compound  symmetry  case  functional  a-axis length [Å]  length of lattice vector c [Å]  calculated density [g cm⁻³]  mean NN distance [Å]  shortest In nearest-neighbour distance [Å]  longest In bond length in the first coordination shell [Å]
Ni5AgIn9  P31m  +2% biaxial strain in the (0001) plane  r2SCAN  7.823  5.318  8.453  2.643  2.628  3.360